Sc₃ZnAl₃Si₂ (space group P-62m), (10-10)-oriented surface, film thickness 11.6 Å; MACE-MPA-0 (machine-learned potential); surface energy per unit area: 1.40 J m⁻²
Zr₆AuAg (space group I4/mmm), (100)-oriented surface, film thickness 11.2 Å; HSE (remark: doubtful: it includes the strain energy of another functional's geometry); surface energy per unit area: 1.69 J m⁻²
NaInSb (space group P1), Te substituting for Sb (8-fold site), 1 in 12; HSE (remark: doubtful); energy of substitution: -0.15 eV
VSn₃S₆Se₂ (space group P2/m), Pb on the Sn site (site 2 of 3), 1/6 substitution; r²SCAN; DOS near E_F (about ±0.4 eV): 0.321 states/eV per atom; spin polarisation in the vicinity of the Fermi level: 46.43 %; net magnetic moment of the simulation cell (spin only): 1.819 Bohr magnetons; maximum local spin moment: 1.135 Bohr magnetons
Cr4VTe8 (space group P-3m1), Br substituting for Te (4-fold site), 1 in 16; HSE12s; net magnetic moment of the simulation cell (spin only): 28.2 Bohr magnetons; maximum local spin moment: 3.644 Bohr magnetons
Sr₂PtH₄ (space group I4/mmm), Rh on the Pt site, 1/5 substitution; HSE (remark: doubtful); calculated largest energy gap near the Fermi level: 0.742 eV
RhTeS2 (space group R-3m), (10-10) surface, 10.2 Å film; GGA-PBEsol; surface energy per unit area: 0.85 J m⁻²
LaNiGeN (space group P4/nmm), neutral Ni-on-Ge antisite, 32-atom cell, from the pure elements; r²SCAN; defect formation enthalpy ΔH_f: 1.58 eV